First-principles data

crystal, case, method, remark, log10(rate on oxidised Co / rate on SiO2) at 150 °C, log10(rate on oxidised Co / rate on SiO2) at 250 °C, log10(rate on oxidised Co / rate on SiO2) at 350 °C
wurtzite CoO(0001) with 5.7 bridging OH per nm² (a model of cobalt's native oxide) versus amorphous SiO2 with 4.1 OH per nm², "initial uptake of tetraisopropoxohafnium with no inhibitor, precursor pressure at the surface 10 Pa", transition-state theory on optB88-vdW//r2SCAN+rVV10 (no better than guessing on published processes), "r2SCAN+rVV10 missed its lab check on sticking probabilities; first steps on ideal surfaces, not a film's selectivity; one patch of a glass that a learned potential made; the slab has a lower form; this approach missed its lab check on selectivity; this method nearly closes the oxide's gap; uptake on oxidised Co may be too high", 0.0, 0.0, 0.0